Computed values

Calculations on SbTe in Fm-3m with r²SCAN yield a mass density of 6.62 g/cm^3, a formation energy with respect to competing phases of 154 meV atom⁻¹, a cohesive energy of 2.36 eV atom⁻¹ and a DOS(EF) of 0.60 per eV per atom.
Calculations on KNa2VO4 in P21/m with r²SCAN yield an atomic volume of 14.9 Å³/atom.
Calculations on Er3NiSi3 in C2/m with r2SCAN, quasi-harmonic to first order yield a r²SCAN orientation-averaged coefficient of linear thermal expansion at room temperature of 10.2 ppm/°C, a linear thermal expansivity α averaged from 300 K to 1000 K using the r2SCAN meta-GGA of 10.9 ppm/°C, an average Grüneisen parameter at room temperature (r2SCAN) of 1.57 and a thermal pressure coefficient αK_T at room temperature calculated with r²SCAN of 3.21 MPa/K.
With r2SCAN+D4, we obtain for MoOF4 (molybdenum oxytetrafluoride) in #4 a magnetic moment per atom of 0.00 μB per atom.
With r²SCAN, we obtain for CaSmCuNiO6 in #146 (remark: 4f moments left out) a magnetic moment per atom of 0.00 μB per atom.
With r²SCAN, we obtain for Rb2Ti6O13 in C2/m a magnetic moment per atom of 0.00 μB per atom.
With r²SCAN, we obtain for Ga4GeAs3 in #215 an E_f of -0.27 eV atom⁻¹.
With a learned potential, which relaxed it where DFT didn't, we obtain for MgRhPdPb in #216 an average atomic volume at the MLIP-relaxed geometry of 16.51 Å³/atom, a formation energy after relaxation with a machine-learned potential only of -0.409 eV atom⁻¹ and a ML-potential energy above competing phases at the potential's own optimised structure of 48 meV atom⁻¹.